| Crystal | Case | Method | Remark | Distance from Al to its nearest bonded N neighbour [Å] | Maximum Al–N bond length [Å] | Al–F bond length [Å] |
|---|---|---|---|---|---|---|
| AlN(0001) with 0.75 F per top-layer Al atom | surface Al atom (bonded to 3 N and F; 1.8 Å below the adsorbate-free surface's top heavy atom) beside intact adsorbed BCl3, adsorbate coverage of 1.00 per nm² | r2SCAN+rVV10 | the slab has an unscreened polarization field; a bond of the surface opens | 1.86 | 1.91 | 1.94 |